Computed values

Within MACE-MPA-0 (machine-learned potential), GaV2C (space group R3m) is found to have a bulk modulus of 163 GPa.
Within PET-OMAD-S (machine-learned potential), Al16WMoTa2Ti4 (space group Pm) is found to have a shear modulus (Hill average) of 70.24 GPa, a Young's modulus (Hill average) of 176.0 GPa, a highest zone-centre vibration of the computed cell of 398.1 cm⁻¹, a Poisson's ratio (Hill average) of 0.253, a longitudinal speed of sound in a polycrystal of 6.112 km/s and a transverse speed of sound in a polycrystal of 3.517 km/s.
Within PBEsol, a (100)-cut slab of Sc7Y3 (t_film ≈ 8 Å, surface ∥ parent {110}_cubic, outermost Sc → Hf) is found to have a density of states within about 0.2 eV of the Fermi level of 1.726 states/eV per atom.
PdPtZr2 (space group Pmn21) was studied in HSE06, where its volume equals 19 Å³/atom.
Within r²SCAN+rVV10, W2SSeTe2 (space group P3m1) is found to have a lattice constant a of 3.386 Å and a lattice constant c of 13.57 Å.
Within r²SCAN+rVV10, the (001) surface of Y4Ge2N (space group I4/mmm) (22.6 Å film) is found to have a density of states within about 0.2 eV of the Fermi level of 0.696 states/eV per atom.
Within r2SCAN, the P_As defect in GaNi7As2 (space group I4/mmm) (on 1 of 10 sublattice sites) is found to have a density of states within about 0.4 eV of the Fermi level of 0.550 states/eV per atom.
Within PET-MAD-S 1.6 (machine-learned potential), Ru3Ti2Sc (space group P4/mmm) is found to have a lowest optical phonon at the zone centre (negative if imaginary) of 90.60 cm⁻¹.